Simulation summary

## Mg10Ni5Sc4O21 (C2/m)
HSE06 results
computed least direct gap: 5.10 eV
energy above competing phases: 49 meV/atom

## GeSi3 (Pmma)
r2SCAN+rVV10 results
shear modulus: 65 GPa
Young's modulus: 159 GPa

## RhPtB2 (C2/m)
r2SCAN results
volume: 10.6 Å³ per atom

## Pd3Hg (P63/mmc)
r2SCAN results
formation energy: -0.15 eV per atom

## Co2C (Pnnm)
r2SCAN results
largest atomic moment: 0.69 μB
magnetisation: 0.00 T
size of the spin polarisation at Fermi level: 0.00 %
lead of parallel spins over the best other order: -19 meV per magnetic atom

## Be3B2O3N2 (R3m)
HSE06 results
computed band gap: 7.51 eV

## Na9Li3BiNb3O16 (R3m), neutral O vacancy, O-rich
r2SCAN results
formation energy: 1.84 eV

## CsNaLu2Te4 (Cmcm)
r2SCAN+rVV10 results
bulk modulus: 36 GPa

## K2SnS3 (Pnma)
HSE06 results
computed band gap: 1.83 eV

## In2Hf7N8 (P-6m2), (0001) surface
r2SCAN results
surface energy: 0.27 J/m²

## MnVO4 (I4_1md)
r2SCAN+U results
lead of parallel spins over the best other order: 21 meV per magnetic atom

## Ti4Au4C3 (P4/mmm)
r2SCAN results
remark: the magnetic order is undecided
net magnetic moment: 0.07 μB per atom